Crystal  Space group  Case  Theory  Remark  Electron effective mass [m_e]
Ge2Bi2SeTe4  Cm  -  PBEsol  doubtful: the gap is so narrow that the bands may be inverted  0.34
YIn2AlO6  #146  +1.6% uniaxial strain along [0001]  PBEsol  -  0.30